Task: estimate the DFT (r2SCAN) result for a Ga atom (bonded to 5 O; 3.30 Å from the defect) at interstitial H (charge -1; as H on metal; nearest metals Ga at 1.6 Å, Zn at 1.8 Å, Ga at 3.0 Å, Zn at 3.2 Å and Ga at 3.3 Å) in InGaZnO$_{4}$ (amorphous, low density, 5.24 g/cm³) (remark: such values missed their lab check; a learned potential made the glass; usually not the lowest form at this charge).
Answer: quadrupole coupling C_Q of ⁷¹Ga 13.0 MHz and field-gradient asymmetry η 0.35

Q: What does LAK on r2SCAN geometries give for a Ga atom (bonded to 5 O; 3.50 Å from the defect) at interstitial H (charge +1; as a hydroxyl; nearest metals Ga at 2.5 Å, Ga at 2.7 Å, Ga at 2.8 Å, Ga at 2.8 Å and Ga at 2.8 Å) in Ga$_{2}$O$_{3}$ (amorphous) (remark: such values missed their lab check; a learned potential made the glass)?
A: The quadrupole coupling C_Q of ⁷¹Ga is 15.9 MHz.